Within PBE+D3(BJ), N substituting for S in WMoSSe3 in P3m1 (1 in 4) is found to have a substitution energy of 1.9 eV.